Simulation summary

LDA run on Pt2GeSn in Pmmn, (100) surface, 7.9 Å film finished: work function = 4.93 eV
HSE06 run on SrAg2GeS4 in Pmn21, (010) surface, 13.0 Å film finished: electron affinity = 3.60 eV
BEEF-vdW run on V4AgGaC2 in P-6m2, phosphorus at the carbon position, sublattice concentration 1/8 finished: density of states within about 0.4 eV of the Fermi level = 0.712 states/eV per atom
r2SCAN run on Sc3AgIn2 in P4/mmm finished: lattice constant a = 3.402 Å, lattice constant c = 11.20 Å
PBEsol run on Ti4SnBiN2 in P-6m2, neutral bismuth vacancy, 32 atoms per supercell finished: density of states within about 0.4 eV of the Fermi level = 0.628 states/eV per atom
r2SCAN run on Mg4AgGa5 in P4/mmm, (110)-oriented surface, film 6.3 angstroms in thickness finished: surface energy = 0.76 J/m²
BLYP run on MgPb3SnS5 in R3m, (11-20)-oriented surface, film 8.1 angstroms in thickness (remark: doubtful: it includes the strain energy of another functional's geometry) finished: surface energy = 0.08 J/m²
HSE06 run on Ti4CuZn in P4/mmm, (110)-oriented surface, film 8.2 angstroms in thickness finished: work function = 4.32 eV
r2SCAN+D3(BJ) run on HfZr3Se6Te2 in P3m1, neutral selenium vacancy (site 2 of 6), 36 atoms per supercell finished: mean outward shift of the defect site's first shell of neighbours = 0.329 Å, largest shift of a host atom = 0.340 Å
GAM run on MnPSe4 in C2/m (remark: doubtful: it includes the strain energy of another functional's geometry) finished: formation energy = 0.06 eV per atom
r2SCAN run on Ca3Hf2ZrAs6 in C2/m finished: lattice constant a = 6.837 Å, lattice constant b = 11.84 Å, lattice constant c = 7.152 Å
HISS run on Ru2Co3NiAl6 in Pmmm, neutral Ni-on-Ru antisite, 24-atom cell finished: density of states within about 0.4 eV of the Fermi level = 0.171 states/eV per atom
PBEsol+D3 run on BaSrLa2F10 in I4/mmm (remark: doubtful: it includes the strain energy of another functional's geometry) finished: formation energy = -4.22 eV per atom
PBEsol run on Li2Ba2SbBi in P-6m2 finished: hole mass (harmonic mean over directions) = 0.149 m_e, shear modulus (Hill average) = 24.05 GPa, Young's modulus (Hill average) = 57.45 GPa, elastic constant C11 = 69.46 GPa, elastic constant C12 = 12.85 GPa
PBEsol+DMFT run on C11b molybdenum digermanide, manganese at the germanium position, with 25% manganese finished: largest lasting moment of a d shell in the paramagnet = 3.097 μB, largest instantaneous moment of a d shell = 3.373 μB
HSEsol run on SrAu3Sn3 in Pmmn finished: computed band gap = 0.00 eV
HSE06 run on BaCaBiBr in R-3m, (10-11)-oriented surface, film 4.5 angstroms in thickness finished: surface energy = 0.35 J/m²
r2SCAN run on PtPd4Cu4 in I4/mmm, neutral Pt-on-Cu antisite, 27-atom cell finished: mean outward shift of the defect site's first shell of neighbours = 0.025 Å, largest shift of a host atom = 0.056 Å
r2SCAN+SOC run on In4Ga3AlSe8 in P-42m, neutral aluminum on the indium site, 32 atoms per supercell finished: density of states within about 0.4 eV of the Fermi level = 0.112 states/eV per atom
LDA run on antifluorite lithium sulfide, zinc at the lithium position, sublattice concentration 1/32 (remark: doubtful) finished: net spin moment of the cell = 0.000 μB, largest spin moment on one atom = 0.000 μB
PBEsol run on Ta2MoGa2 in P4/mbm, (100) surface, 10.0 Å film finished: surface energy = 2.70 J/m²
LDA run on Mg6Pd5Sn in C2/m, neutral N interstitial, 24-atom cell, from the pure elements (remark: doubtful: it includes the strain energy of another functional's geometry) finished: formation energy = -0.26 eV
HSE06 run on Sc5Si2Sb in Fmmm, lutetium at the scandium position (4-fold site), sublattice concentration 1/20 finished: substitution energy = 0.33 eV
PBEsol run on Sc2SbSe in Pnma finished: computed band gap = 0.00 eV
EAM (force field) run on CoPt4Cu5 in P-1 finished: lowest optical phonon at the zone centre (negative if imaginary) = 68.41 cm⁻¹
optB88-vdW run on Ag12In6Sn in R-3 finished: density of states within about 0.4 eV of the Fermi level = 0.323 states/eV per atom
HSE06 run on magnesium orthosilicate (Mg2SiO4) in Fddd, (010)-oriented surface, film 11.6 angstroms in thickness finished: ionization potential = 8.45 eV
LDA run on calcium hydride fluoride (CaHF) in F-43m finished: median energy of the optical transitions = 8.558 eV, energy of mixing from CaF2 and CaH2 in the Fm-3m structure = 8.559 meV/atom
r2SCAN+SOC run on Rh3Sn in Pm-3m finished: density of states within about 0.4 eV of the Fermi level = 0.987 states/eV per atom
r2SCAN run on MgCdS2 in Cm, (010) surface, 6.1 Å film finished: computed band gap = 2.85 eV
MS-PBEl run on TaCo2 in Fd-3m finished: density of states within about 0.4 eV of the Fermi level = 1.093 states/eV per atom, spin polarisation near the Fermi level = -0.03 %, largest spin moment on one atom = 1.255 μB
HISS run on KLiRhF6 in P312, (11-20)-oriented surface, film 7.8 angstroms in thickness finished: ionization potential = 8.68 eV